Calculated properties

According to ωB97X-D3(BJ), the vapor-phase ligand metathesis of TiI4 with In(CH3)3 giving Ti(CH3)I3 and In(CH3)2I has a reacting Ti-I bond length in reactant 1 of 2.49 Å, a Mayer bond order in reactant 1 of the Ti–I bond involved in the reaction of 1.33, a first reactant's Hirshfeld charge on titanium of 0.17 e, a bond distance d(In–C) (reactant 2, reacting bond) of 2.15 Å, a Mayer bond order (MBO) of the reactive In–C bond in the second reactant of 1.03 and a q_Hirshfeld(In) in reactant 2 of 0.60 e.